{"formula": "amorphous indium gallium zinc oxide with an atomic ratio of In:Ga:Zn = 1:1:4", "case": "O atom (neighbours Zn at 1.95 Å (which has 4 O), In at 2.11 Å (5 O), In at 2.18 Å (5 O), Zn at 2.21 Å (5 O); 2.82 Å from the defect) at an O vacancy (charge +2; the missing O was bonded to 1 In and 3 Zn; nearest metals Zn at 2.4 Å, Zn at 2.4 Å, Zn at 2.4 Å, In at 2.6 Å and Zn at 3.1 Å)", "xc": "r2SCAN with half a core hole", "remark": "such values missed their lab check; a learned potential made the glass; includes a lasting rearrangement of the glass", "shift of the onset of the O K-edge absorption (relative to the same atom without the defect) [eV]": -0.53, "shift of the centroid of the O K-edge absorption (relative to the same atom without the defect) [eV]": 0.00}
{"formula": "amorphous In-Zn oxide (In:Zn = 1:3)", "case": "O atom (neighbours Zn at 1.99 Å (which has 4 O), In at 2.06 Å (4 O), In at 2.18 Å (5 O), In at 2.44 Å (5 O); 2.7 Å from the defect) at an O vacancy (charge 0; the missing O was bonded to 2 In and 1 Zn; nearest metals Zn at 1.6 Å, In at 1.9 Å, In at 2.3 Å, Zn at 2.7 Å and Zn at 3.1 Å)", "xc": "r2SCAN with half a core hole", "remark": "such values missed their lab check; a learned potential made the glass; it may ionize in a larger cell", "shift of the onset of the O K-edge absorption (relative to the same atom without the defect) [eV]": -0.57, "shift of the centroid of the O K-edge absorption (relative to the same atom without the defect) [eV]": -0.20}
{"formula": "amorphous InGaZnO4 of low density (5.53 g/cm³)", "case": "O atom (neighbours Ga at 1.87 Å (which has 4 O), Ga at 2.04 Å (4 O), In at 2.16 Å (4 O); 1.81 Å from the defect) at an O vacancy (charge +2; the missing O was bonded to 3 In and 1 Ga; nearest metals Ga at 2.1 Å, In at 2.3 Å, In at 2.6 Å, In at 2.6 Å and Ga at 3.3 Å)", "xc": "LAK with a full core hole on r2SCAN geometries", "remark": "such values missed their lab check; a learned potential made the glass; includes a lasting rearrangement of the glass", "shift of the onset of the O K-edge absorption (relative to the same atom without the defect) [eV]": -0.12, "shift of the centroid of the O K-edge absorption (relative to the same atom without the defect) [eV]": -0.39}
{"formula": "Ga2O3 in the amorphous phase", "case": "O atom (neighbours Ga at 1.77 Å (which has 4 O), Ga at 1.94 Å (3 O), Ga at 1.95 Å (6 O); 3.23 Å from the defect) at an O vacancy (charge 0; the missing O was bonded to 3 Ga; nearest metals Ga at 1.7 Å, Ga at 1.9 Å, Ga at 3.1 Å, Ga at 3.2 Å and Ga at 3.7 Å)", "xc": "r2SCAN with half a core hole", "remark": "such values missed their lab check; a learned potential made the glass; includes a lasting rearrangement of the glass", "shift of the onset of the O K-edge absorption (relative to the same atom without the defect) [eV]": -0.49, "shift of the centroid of the O K-edge absorption (relative to the same atom without the defect) [eV]": 0.00}